First-principles data

Formula	System	Method	Remark	Result
amorphous SiO₂ with 4.1 OH/nm²	octylphosphonic acid adsorbed, surface cell area 2.90 nm²	r²SCAN+rVV10	one patch of a glass that a learned potential made; the slab has a lower form	shift in the slab cell's dipole moment caused by adsorption (positive end towards vacuum counted as positive) -0.12 e Å; ZPE correction to the adsorption energy 0.10 eV; harmonic-limit adsorption entropy at 250 °C, 1 bar -254 J/(mol K)
clean (111) facet of Pt	trichloro(cyclopentadienyl)hafnium adsorbed, surface cell area 1.07 nm²	r²SCAN+rVV10	its electronic state is in doubt	shift in the slab cell's dipole moment caused by adsorption (positive end towards vacuum counted as positive) 0.61 e Å; adsorption-induced work function change -1.02 eV; ZPE correction to the adsorption energy 0.02 eV; harmonic-limit adsorption entropy at 250 °C, 1 bar -205 J/(mol K)
hydroxylated m-ZrO₂(1̄11), bridging OH coverage 4.5 nm⁻²	HfI4 adsorbed, surface cell area 1.33 nm²	r²SCAN+rVV10	includes a rearrangement of the surface	shift in the slab cell's dipole moment caused by adsorption (positive end towards vacuum counted as positive) -1.03 e Å; ZPE correction to the adsorption energy 0.00 eV; harmonic-limit adsorption entropy at 250 °C, 1 bar -193 J/(mol K)
aminated monoclinic HfO2(001), with 3.8 bridging NH2 and 3.8 bridging OH per nm²	(dimethylamino)trimethylsilane adsorbed, 1.06 nm² cell	r²SCAN+rVV10	the slab has a lower form	shift in the slab cell's dipole moment caused by adsorption (positive end towards vacuum counted as positive) 0.13 e Å; ZPE correction to the adsorption energy 0.03 eV; harmonic-limit adsorption entropy at 250 °C, 1 bar -178 J/(mol K)
NH₂/NH-terminated amorphous Si₃N₄ (4.3 NH₂/nm², 4.3 NH/nm²)	Ge2H6 adsorbed, surface cell area 1.16 nm²	r²SCAN+rVV10	one patch of a glass that a learned potential made; the slab has a lower form	shift in the slab cell's dipole moment caused by adsorption (positive end towards vacuum counted as positive) -0.24 e Å; ZPE correction to the adsorption energy 0.03 eV; harmonic-limit adsorption entropy at 250 °C, 1 bar -152 J/(mol K)
amorphous Al₂O₃ with 7.2 OH/nm²	iodoethane adsorbed, surface cell area 1.11 nm²	r²SCAN+rVV10	one patch of a glass that a learned potential made; the slab has a lower form	shift in the slab cell's dipole moment caused by adsorption (positive end towards vacuum counted as positive) 0.16 e Å; ZPE correction to the adsorption energy 0.02 eV; harmonic-limit adsorption entropy at 250 °C, 1 bar -161 J/(mol K)
clean (110) facet of Mo	benzoic acid adsorbed, surface cell area 1.12 nm²	r²SCAN+rVV10	-	shift in the slab cell's dipole moment caused by adsorption (positive end towards vacuum counted as positive) 0.45 e Å; adsorption-induced work function change -0.78 eV; ZPE correction to the adsorption energy -0.14 eV; harmonic-limit adsorption entropy at 250 °C, 1 bar -226 J/(mol K)
pristine TiN(100)	(cyclopentadienyl)tris(dimethylamido)hafnium adsorbed, surface cell area 1.16 nm²	r²SCAN+rVV10	crowded by its periodic images	shift in the slab cell's dipole moment caused by adsorption (positive end towards vacuum counted as positive) 0.20 e Å; adsorption-induced work function change -0.34 eV; ZPE correction to the adsorption energy 0.13 eV; harmonic-limit adsorption entropy at 250 °C, 1 bar -293 J/(mol K)
amorphous Si2N2O with 1.7 NH2, 3.4 OH and 3.4 NH per nm²	SiH3Cl adsorbed, 1.18 nm² cell	r²SCAN+rVV10	one patch of a glass that a learned potential made; the slab has a lower form	shift in the slab cell's dipole moment caused by adsorption (positive end towards vacuum counted as positive) -0.21 e Å; ZPE correction to the adsorption energy 0.04 eV; harmonic-limit adsorption entropy at 250 °C, 1 bar -144 J/(mol K)
Cu₂O(100) with a bridging OH density of 5.6 nm⁻², as a model of the native oxide on Cu	MoCl5 adsorbed, surface cell area 1.43 nm²	r²SCAN+rVV10	an electron probably moves on adsorption; includes a rearrangement of the surface	shift in the slab cell's dipole moment caused by adsorption (positive end towards vacuum counted as positive) -1.08 e Å; ZPE correction to the adsorption energy 0.00 eV; harmonic-limit adsorption entropy at 250 °C, 1 bar -184 J/(mol K)
clean (0001) facet of Ru	(diethylamino)trimethylsilane adsorbed, surface cell area 1.01 nm²	r²SCAN+rVV10	-	shift in the slab cell's dipole moment caused by adsorption (positive end towards vacuum counted as positive) 0.94 e Å; adsorption-induced work function change -1.71 eV; ZPE correction to the adsorption energy -0.06 eV; harmonic-limit adsorption entropy at 250 °C, 1 bar -209 J/(mol K)
clean (111) facet of Ir	butanethiol adsorbed, surface cell area 1.02 nm²	r²SCAN+rVV10	-	shift in the slab cell's dipole moment caused by adsorption (positive end towards vacuum counted as positive) 0.70 e Å; adsorption-induced work function change -1.24 eV; ZPE correction to the adsorption energy 0.01 eV; harmonic-limit adsorption entropy at 250 °C, 1 bar -191 J/(mol K)